{"formula": "ZnTe", "sg": "F-43m", "xc": "the study of doping limits (r2SCAN, against HSE06's band edges)", "n-type Fermi-level limit below EC [eV]": 0.37, "Fermi-level limit for hole doping, measured upward from the top of the valence band [eV]": -0.56, "max(n-type doping limit below CBM, p-type doping limit above VBM) [eV]": 0.37}
{"formula": "intermetallic FeRh5Ga4", "sg": "P4/mmm, No. 123", "case": "(203)-oriented surface", "xc": "r²SCAN", "surface energy [J/m^2]": 2.05}
{"formula": "Ag2PbGeS4", "sg": "Ama2, No. 40", "case": "(001)-oriented surface", "xc": "r²SCAN", "surface energy [J/m^2]": 0.35}
{"formula": "MgZn", "sg": "Pmma", "case": "(111) surface", "xc": "r²SCAN", "surface energy [J/m^2]": 0.77}
{"formula": "LiAg7Cd4Si4S16", "sg": "P1, No. 1", "xc": "r2SCANh", "average volume per atom [Å3/atom]": 22.1}
{"formula": "CuInSnSe4", "sg": "I-4", "xc": "the study of doping limits (r2SCAN+rVV10, against HSE06's band edges)", "n-type Fermi-level limit below EC [eV]": 0.26, "Fermi-level limit for hole doping, measured upward from the top of the valence band [eV]": 0.32, "doping limit (lesser of n-type and p-type) [eV]": 0.26}
{"formula": "In(SeO3)(OH)", "sg": "P-1", "xc": "HSE06", "calculated minimum direct band gap [eV]": 5.13, "calculated band gap including spin-orbit coupling [eV]": 5.12, "mass density [g cm⁻³]": 4.63, "formation energy with respect to competing phases [meV/atom]": -1}
{"formula": "strontium calcium germanide SrCaGe", "sg": "Pnma, No. 62", "case": "temperature: 300, doping: 20", "xc": "r2SCAN's bands with HSE06's correction to the gap (with spin-orbit coupling)", "calculated Eg with SOC (negative values indicate band overlap) [eV]": 0.85}
{"formula": "AgIn2AsTe2", "sg": "I-4m2, No. 119", "xc": "HSE06", "calculated band gap Eg [eV]": 0.51}
{"formula": "2H-LiNbS2", "sg": "P63/mmc, No. 194", "xc": "r²SCAN", "bulk modulus B [GPa]": 86}
{"formula": "intermetallic GdSn3", "sg": "Pm-3m, No. 221", "case": "(111)-oriented surface", "xc": "RPBE", "hydrogen adsorption energy calculated with the RPBE functional [eV]": 0.50, "nitrogen adsorption energy calculated with the RPBE functional [eV]": 0.74, "RPBE adsorption energy of H relative to that of N [eV]": -0.245}
{"formula": "otavite (CdCO3)", "sg": "R-3c, No. 167", "xc": "r2SCAN+rVV10", "G [GPa]": 37, "elastic modulus [GPa]": 99}